DFT results

HISS+SOC predicts that a nanosheet of Hf2 Nb1 S8 Zr1 [Pm, monoclinic] (2 ML) has a computed band gap of 0.0 eV.
SevenNet-0 (machine-learned potential) predicts that a neutral La vacancy (13-fold site) in La9In3O2 [P-3m1] (28-atom cell, from the pure elements) has a defect formation energy of 0.1 eV.
PBEsol predicts that a W atom occupying a Hf lattice site in Hf2 N4 Ti1 Zr1 [R-3m, rhombohedral] (1/8 substitution) has a substitution energy of 3.5 eV.
PET-OMat-S+D3(BJ) (machine-learned potential) gives As4 Ga3 In2 P1 [Imm2, orthorhombic] an energy of formation of -0.2 eV per atom.
r2SCAN predicts that a (110)-oriented surface of Cu1 Ga5 Ti4 [P4/m, tetragonal] (17.5 Å thick layer) has a mean distance to the nearest neighbour of 2.646 Å, a distance between the film's outermost nuclei of 16.40 Å and a shortest distance between two atoms of 2.426 Å.
r²SCAN+SOC gives a neutral vacancy on the Mg sublattice in Mg1 Pb2 Sn1 Te4 [P2/m, monoclinic] (32-atom supercell, elemental reference states) (remark: doubtful: it includes the strain energy of another functional's geometry) a defect formation energy of 2.0 eV.
HSE06 gives a (110)-oriented surface of Ge2 Si3 [C2/c, monoclinic] (d$_{slab}$ = 9.3 Å, hydrogen termination) an electron affinity of 3.1 eV.
r2SCAN gives a (010)-oriented surface of Ag1 Ga1 S3 Zn1 [Cm, monoclinic] (7.6 Å thick layer) a surface energy of 0.4 J/m².
r²SCAN+rVV10 predicts that Ti substituting for Ca (17-fold site) in CaSi3 [I4/mmm] (1 in 16) has a density of states within about 0.4 eV of the Fermi level of 0.335 states/eV per atom.
HSE06+D3(BJ) gives S5 Se5 Sn4 Ta1 [Cm, monoclinic] a computed band gap of 0.0 eV.
N12-SX gives N2 Sc1 Y1 [Pmm2, orthorhombic] a computed widest gap near the Fermi level of 1.051 eV and a computed gap between filled and empty levels of 1.051 eV.
r²SCAN+D3(BJ) gives a nanosheet of In1 S6 Sb3 [Cmc2$_{1}$, orthorhombic] (1L nanosheet) a cleavage energy of 0.4 J/m².
r2SCAN predicts that the neutral F self-interstitial in F5 Sr1 Ti1 [C2/c, monoclinic] (28-atom supercell, elemental reference states) has a defect formation energy of -3.7 eV.
LDA predicts that Ag5 Cu1 Ni1 Zn1 [Pmmm, orthorhombic] has a density of states within about 0.4 eV of the Fermi level of 0.408 states/eV per atom.
r2SCAN gives Ge substituting for In in Nb2Ir2In [P4/mbm] (1 in 6) a substitution energy of 0.6 eV.
r²SCAN+SOC gives Ba2TiSe4 [I4/mmm] (remark: doubtful: the cell's symmetry or starting geometry may have kept it from a lower structure) a computed band gap of 0.0 eV.
SG4 gives the (110) surface of Ag2PbBr4 [C2/m] (12.7 Å film) a computed smallest direct gap of 2.581 eV.
r2SCAN gives Cd substituting for In in Zr5In [P-62m] (1 in 6) a density of states within about 0.4 eV of the Fermi level of 0.903 states/eV per atom.
PBEsol predicts that a (010)-oriented surface of As1 Hf1 Rh1 [Pnma, orthorhombic] (7.8 Å thick layer) has a density of states within about 0.2 eV of the Fermi level of 0.554 states/eV per atom.
N12 gives Au1 Ni1 Sn3 [P2$_{1}$/c, monoclinic] a computed band gap of 0.0 eV.
r2SCAN predicts that a film, in (001) orientation, of Cd1 F6 Hf1 (ca. 8 Å thick, outermost fluorine exchanged for bromine) has an electron affinity of 4.3 eV.
r2SCAN gives a (100)-oriented surface of Cs1 Ga1 H4 [Pnma, orthorhombic] (4.9 Å thick layer) (remark: doubtful: the cells may differ in a second way, such as a distortion that only some of them made, so their differences needn't come from the stated change) a surface energy of 0.1 J/m².
revTPSS predicts that Nb2CuAl3 [P63/mmc] (remark: doubtful: it includes the strain energy of another functional's geometry) has an energy of formation of -0.4 eV per atom.
r2SCAN gives the (11-20) surface of TiW6 [R-3] (11.8 Å film) a density of states within about 0.2 eV of the Fermi level of 0.698 states/eV per atom.
PET-OMat-S (machine-learned potential) predicts that the (110) surface of ZrPd5In4 [P4/mmm] (7.1 Å film) has a surface energy of 0.8 J/m².
r²SCAN+D3(BJ) predicts that a nanosheet of Ga4 In2 Se1 Te5 [Cm, monoclinic] (2 ML) has a cleavage energy of 0.3 J/m².
r²SCAN+rVV10+SOC gives In1 Mg14 Sn1 [P4/mmm, tetragonal] a density of states within about 0.4 eV of the Fermi level of 0.386 states/eV per atom.
r2SCAN gives a (010)-oriented surface of Rh1 Sc3 [Pnma, orthorhombic] (4.2 Å thick layer) a density of states within about 0.2 eV of the Fermi level of 0.797 states/eV per atom.
HSE12s predicts that a (110)-oriented surface of Cr1 Zn4 [I4/m, tetragonal] (12.6 Å thick layer) has a density of states within about 0.2 eV of the Fermi level of 0.262 states/eV per atom, a spin polarisation near the Fermi level of -10.67 % and a largest spin moment on one atom of 4.045 μB.
r2SCAN gives K2 Mg1 Se4 Zr1 [P2/m, monoclinic] a mean distance from Se to its 3 nearest neighbours of 2.747 Å.
mTASK predicts that a neutral Mg-on-Y antisite (12-fold site) in MgYSn2 [I-42m] (32-atom cell) has a density of states within about 0.4 eV of the Fermi level of 0.212 states/eV per atom.
r2SCAN predicts that a B atom occupying an Al lattice site in chalcopyrite silver aluminum telluride (1/8 substitution) has a lattice constant a of 6.338 Å, a lattice constant c of 11.90 Å, a mean distance from the doped site to its 4 nearest neighbours of 2.324 Å and a change in volume per atom of -2.774 %.